Simulation summary

1. Zn5Se2Te3 in Imm2, orthorhombic: hybrid DFT (HSE06) lattice parameter along the a axis 4.225 Å, cell length b 21.14 Å, lattice parameter c 5.947 Å, ρ_calc 5.423 g/cm³, ⟨dNN⟩ 2.542 Å, shortest interatomic distance 2.480 Å
2. ZrMnPt2 in I4/mmm, (100) surface, 12.0 Å film: DFT (LDA) work function Φ 4.42 eV
3. InCu2SeS2 in Cc, monoclinic, (010) surface plane, film thickness 17.4 Å: DFT (r2SCAN) work function Φ 5.62 eV
4. FeNb2 in I4/mcm, tetragonal: PET-OMat-S (machine-learned potential) elastic constant C44 53.54 GPa, νH 0.399, longitudinal sound velocity vl (polycrystalline) 5.232 km s⁻¹, vt (polycrystal) 2.149 km s⁻¹, θD from the mean sound velocity 287.8 K
5. Co2FeGe in Fm-3m, cubic: DFT-PBEsol cell volume per atom 11.2 Å³/atom
6. Zn4CdS2Se3 in R3m, rhombohedral, (11-20) surface plane, film thickness 6.0 Å: HISS computed bandgap 3.36 eV
7. CuMnZr6 in Cmmm, orthorhombic: DFT-PBEsol cell volume per atom 19.1 Å³/atom
8. ScSe5 in Cmcm, orthorhombic, 2D slab, 1 ML: DFT (LDA) (remark: doubtful: it includes the strain energy of another functional's geometry) heat of formation -0.59 eV atom⁻¹